DFT results

| Formula | Space group | Functional | Result |
|---|---|---|---|
| strontium orthoborate | #167 | r2SCAN meta-GGA | Frohlich parameter (hole) 7.2; electron Fröhlich coupling constant 2.7 |
| Ba3MnTi2O9 | P63mc | r²SCAN+U | u_rms,∥c(Ba, 298 K) 0.079 Å; root mean square atomic displacement (Ba, ⊥ c, 298 K) 0.072 Å; u_rms,∥c(Mn, 298 K) 0.054 Å; root mean square atomic displacement (Mn, ⊥ c, 298 K) 0.061 Å; u_rms,∥c(Ti, 298 K) 0.058 Å; root mean square atomic displacement (Ti, ⊥ c, 298 K) 0.061 Å |